DFT (PBE) predicts that neutral Fe on the Co site (Fe(Co)) in intermetallic CoFe (R3̄m, no. 166) (32-atom host supercell, Fe-rich regime) has an E_form of 0.3 eV.